harmonic transition-state theory on RPBE//rev-vdW-DF2 predicts that the reaction Ru(C2H5)Cp(CO)2* → Ru(C2H5)Cp(CO)* + CO* on Ru(10-15) precovered with 8.9 NH per nm² (slab area 1.69 × 10⁻¹⁴ cm² per cell) (remark: may be too fast, as any rise to the separated fragments isn't counted) has a log₁₀ of the reaction probability per gas-surface collision at 300 °C, without blocking by the layer of -20.7.
harmonic transition-state theory on optB88-vdW//rev-vdW-DF2 predicts that the reaction CH3CH(CH3)OH* → CH3CH(CH2)OH* + H* on Rh(111) precovered with 1.9 (EtCp) per nm² (1.57 nm² cell) (remark: the same calculation in rev-vdW-DF2 missed its lab check on clean surfaces' barriers; any barrier to entering the layer is left out; may be too fast, as any rise to the separated fragments isn't counted) has a log₁₀ of the reaction probability per gas-surface collision at 300 °C, without blocking by the layer of -3.7.